formula; symmetry; case; functional; remark; result
LaYLu2O6; No. 6; -; PBE; -; hole conductivity effective mass (directional harmonic mean) 1.122 m0
WMoO6; No. 26; -; vdW-DF-C09; -; hole conductivity effective mass (directional harmonic mean) 1.687 m0
Cs2PbGeI6; No. 225; under biaxial strain of +3% in the (001) plane, other dimensions fixed; vdW-DF-cx; -; hole conductivity effective mass (directional harmonic mean) 0.091 m0
Mg4SnSiO8; F-43m; -; PBE+D3; -; hole conductivity effective mass (directional harmonic mean) 3.130 m0
Cu3In2ScO6; C2/m; -; PBEsol; doubtful; hole conductivity effective mass (directional harmonic mean) 3.517 m0
Cs2Li2SiO4; No. 2; under biaxial strain of -3.6% in the (100) plane, other dimensions fixed; PBE; doubtful; "hole conductivity effective mass (directional harmonic mean) 3.572 m0; E_strained − E_unstrained 14.56 meV per atom"
PbAl2HfO6; I-42m; -; PBEsol; -; hole conductivity effective mass (directional harmonic mean) 0.740 m0
Sn5Ge3O8; No. 44; -; r²SCAN+rVV10; -; hole conductivity effective mass (directional harmonic mean) 1.620 m0
1T-SnSe2; -; +5.4% shear deformation between [1-100] and [0001]; rev-vdW-DF2; doubtful: the gap is so narrow that the bands may be inverted; hole conductivity effective mass (directional harmonic mean) 0.603 m0
Sr2HfTiO6; No. 123; -; PBEsol; doubtful; hole conductivity effective mass (directional harmonic mean) 1.332 m0
PbI2; -; ultrathin sheet; LDA; -; "hole conductivity effective mass (directional harmonic mean) 0.920 m0; mean in-plane stiffness (2D Young's modulus) 14.29 N/m"
willemite-II Si3N4; -; +2% equibiaxial strain in (001); GFN1-xTB (tight binding); doubtful; hole conductivity effective mass (directional harmonic mean) 2.469 m0
Tl2Y2S3O; No. 6; -2% equibiaxial strain in (001); PBE; -; "hole conductivity effective mass (directional harmonic mean) 0.425 m0; E_strained − E_unstrained 7.050 meV per atom; mean in-plane stress σ_∥ (positive = tensile) -2.294 GPa"
SrCaHf2O6; No. 225; lattice parameters set to SrCaTi2O6 values; AM05; -; hole conductivity effective mass (directional harmonic mean) 0.525 m0
CaPbTi2O6; P4/mmm; on the lattice of CaPbHf2O6; PBEsol; doubtful; hole conductivity effective mass (directional harmonic mean) 1.612 m0
Hf3ZrO8; No. 111; uniaxial [001] strain of -3%; LDA; doubtful; hole conductivity effective mass (directional harmonic mean) 1.642 m0